DFT results

formula & symmetry & system & method & remark & result & measured \\
\hline
Cu$_3$MnO$_4$ & Cmmm & - & DFT (PBEsol) & - & density 6.529 g/cm3; average nearest-neighbor distance 1.893 angstrom; lattice parameter along the a axis 5.782 angstrom; unit cell dimension b 7.314 angstrom; c 7.447 angstrom; mean Cu-site bond distance (CN = 6) 2.315 angstrom & - \\
Ni$_3$In$_2$ & Fddd & - & r2SCAN meta-GGA & - & density 9.096 g/cm3; average nearest-neighbor distance 2.527 angstrom; lattice parameter along the a axis 2.843 angstrom; unit cell dimension b 8.965 angstrom; c 23.25 angstrom; mean Ni-site bond distance (CN = 8) 2.643 angstrom & - \\
Au$_2$AgSn & R3m & - & r2SCAN meta-GGA & - & density 12.06 g/cm3; average nearest-neighbor distance 2.795 angstrom; lattice parameter along the a axis 4.579 angstrom; c 14.11 angstrom; mean Ag-site bond distance (CN = 7) 2.813 angstrom & - \\
YNiGe & P63/mmc & - & DFT (PBEsol) & - & density 6.900 g/cm3; average nearest-neighbor distance 2.592 angstrom; lattice parameter along the a axis 4.150 angstrom; c 7.106 angstrom; mean Y-site bond distance (CN = 12) 2.983 angstrom & - \\
Hf$_2$RuPdP$_2$ & I$\bar{4}$2d & - & HSE06 hybrid DFT & - & density 9.983 g/cm3; average nearest-neighbor distance 2.543 angstrom; lattice parameter along the a axis 5.947 angstrom; c 11.79 angstrom; mean P-site bond distance (CN = 10) 2.806 angstrom & - \\
C$_2$N$_4$O$_4$Te$_3$ & C2/c & - & HSE06+D3 & - & density 3.562 g/cm3; average nearest-neighbor distance 1.505 angstrom; lattice parameter along the a axis 14.36 angstrom; unit cell dimension b 9.143 angstrom; c 9.196 angstrom; ∠(a, c) of the conventional cell 125.5 degrees & - \\
H2InCl5 & P1 & - & HSE06+D3 & - & density 2.277 g/cm3; average nearest-neighbor distance 1.767 angstrom; lattice parameter along the a axis 5.417 angstrom; unit cell dimension b 6.732 angstrom; c 6.897 angstrom; mean In-site bond distance (CN = 4) 2.402 angstrom & - \\
Mg$_2$CdZnSe$_4$ & Cm & - & r2SCAN meta-GGA & - & density 4.345 g/cm3; average nearest-neighbor distance 2.524 angstrom; lattice parameter along the a axis 13.85 angstrom; unit cell dimension b 4.177 angstrom; c 7.276 angstrom; ∠(a, c) of the conventional cell 99.89 degrees & - \\
Ba2HfTaO6 & P4/mmm & - & DFT (PBEsol) & - & density 8.737 g/cm3; average nearest-neighbor distance 2.209 angstrom; lattice parameter along the a axis 5.811 angstrom; c 4.110 angstrom; mean Ba-site bond distance (CN = 12) 2.906 angstrom & - \\
FeIr$_3$ & Pm$\bar{3}$m & -0.8% uniaxial strain along [001] & DFT (PBEsol) & - & density 19.68 g/cm3; average nearest-neighbor distance 2.658 angstrom; minimum first-shell distance around Fe 2.658 angstrom; distance from Fe to its farthest first-shell neighbor 2.672 angstrom; average Poisson strain 0.258 % & unstrained FeIr3 (chengdeite, Pm-3m): density 19.3 g/cm³ (X-ray density) \\
YAl2BN4 & P2/m & - & HSE06 hybrid DFT & - & density 4.551 g/cm3; average nearest-neighbor distance 1.916 angstrom; lattice parameter along the a axis 5.296 angstrom; unit cell dimension b 2.831 angstrom; c 5.584 angstrom; ∠(a, c) of the conventional cell 113.9 degrees & - \\
TaW$_3$Pt$_2$ & Cmmm & - & r2SCAN meta-GGA & - & density 19.60 g/cm3; average nearest-neighbor distance 2.734 angstrom; lattice parameter along the a axis 3.512 angstrom; unit cell dimension b 4.195 angstrom; mean Pt-site bond distance (CN = 14) 2.922 angstrom & - \\
CrCo$_5$ & Cmmm & - & DFT (PBEsol) & doubtful & density 9.225 g/cm3; average nearest-neighbor distance 2.441 angstrom; lattice parameter along the a axis 3.465 angstrom; unit cell dimension b 10.38 angstrom; c 3.470 angstrom; mean Co-site bond distance (CN = 12) 2.450 angstrom & - \\
Fe8Rh3Mn2Ni3 & Amm2 & - & DFT (PBEsol) & doubtful & density 9.486 g/cm3; average nearest-neighbor distance 2.486 angstrom; lattice parameter along the a axis 2.541 angstrom; unit cell dimension b 5.034 angstrom; c 28.50 angstrom; mean Mn-site bond distance (CN = 12) 2.514 angstrom & - \\
Sc4MnPd2Zn & R-3m & - & r2SCAN meta-GGA & - & density 6.129 g/cm3; average nearest-neighbor distance 2.743 angstrom; lattice parameter along the a axis 4.614 angstrom; c 22.61 angstrom; mean Mn-site bond distance (CN = 8) 2.771 angstrom & - \\
CsTl2NbTe4 & I-42m & - & HSE06 hybrid DFT & - & density 5.760 g/cm3; average nearest-neighbor distance 2.963 angstrom; lattice parameter along the a axis 8.396 angstrom; c 9.366 angstrom; mean distance between the Te site and its first-shell neighbors 2.603 angstrom & - \\